First-principles data

We ran DFT-HSE06 on interstitial hydrogen near the interface between amorphous HfO2 and the underlying amorphous InGaZnO4 (host a-InGaZnO4, depth from interface 2: 5.4 Å, bonded neighbors: 1 O at q = +1, 1 O at q = -1) (remark: one site in one model; a metastable level; the glass itself may hold the carrier; the H stays a proton, with its electrons on the stack's own atoms; this method missed its lab check; includes rebonding) and found that its vertical trap level E_T − E_V(a-InGaZnO4) for charge -1 → 0 is 1.57 eV, its Franck-Condon relaxation energy in charge state 0 after the vertical transition from -1 is 0.79 eV and its offset ΔQ of the potential energy minima in the configuration coordinate diagram, 0/-1 is 20.7 amu^½ Å.